First-principles data

Within r2SCAN+SOC, a strontium substitutional on molybdenum in A15 Mo3Ge (1 in 24) is found to have an average DOS within approximately ±0.4 eV of the Fermi level of 0.494 states/eV per atom.
The (110) surface of V4W5 (I4/mmm) (13.0 Å film) was studied in vdW-DF, where its average DOS within approximately ±0.2 eV of the Fermi level equals 0.790 states/eV per atom.